Computed values

- Hg2(H4TeO6)(H6TeO6)·2H2O in P-1, electrons: r²SCAN+SOC Seebeck coefficient at 300 K (doping 1e+18 per cm³) -594 μV/K, Seebeck coefficient at 300 K (doping 1e+19 per cm³) -397 μV/K, Seebeck coefficient at 300 K (doping 1e+20 per cm³) -207 μV/K, Seebeck coefficient at 300 K (doping 1e+21 per cm³) -50 μV/K
- Ru₃Ta in P6̄m2, No. 187: r2SCAN meta-GGA resistivity at 300 K (a) 18 μΩ cm, resistivity at 300 K (c) 54 μΩ cm
- C4H14CaN2O7 in P-1, holes: HSE06+SOC highest power factor over relaxation time (300 K) 11 ×10¹⁰ W/(m K² s), highest power factor over relaxation time (600 K) 15 ×10¹⁰ W/(m K² s), highest power factor over relaxation time (900 K) 15 ×10¹⁰ W/(m K² s)
- Mg₃CaO₄ in Cmmm, No. 65: r2SCAN meta-GGA isochoric specific heat at 298 K 0.874 J/(g K)
- Li2MgIn in Fm-3m: r2SCAN meta-GGA plasma energy 6.7 eV, root mean square Fermi speed 1.06 ×10⁶ m/s, states of both spins at Fermi level 0.29 per eV per atom, electron phonon coupling lambda 0.38, transport electron phonon coupling 0.36, phonon energy below which half of the transport coupling lies 12 meV
- VCu₂AgSe₄ in P4̄2m, No. 111, at 600 K: r2SCAN meta-GGA cubic forces at classical thermal displacements percent of harmonic 29, four phonon percent of heat carrying phonons scattering 30, tunnelling percent of conductivity 6
- Zn₂BaP₂ in I4/mmm, No. 139: r2SCAN meta-GGA rms displacement along one axis at 298 K (Ba) 0.124 Å, rms displacement along one axis at 298 K (Zn) 0.104 Å, rms displacement along one axis at 298 K (P) 0.094 Å
- CuBaTe₂O₇ in Ama2, No. 40, at 600 K: r2SCAN meta-GGA lattice thermal conductivity within one 100 nm grain (a) 3.0 W/(m K), lattice thermal conductivity within one 100 nm grain (b) 0.79 W/(m K), lattice thermal conductivity within one 100 nm grain (c) 2.1 W/(m K)